Computed values

monoclinic O$_5$Sc$_2$Sr$_2$(110) (space group C2/m), 7.7 Å film by HISS → CBM depth below vacuum 0.75 eV
orthorhombic Cr$_2$O$_3$ (space group Immm) by TPSS (remark: not the ground state) → net magnetization 1.20 μB per atom